DFT results

crystal, space group, theory, formation energy per atom [eV atom⁻¹]
As3 Sb5 Se12, Pm, r2SCAN+D3(BJ), -0.2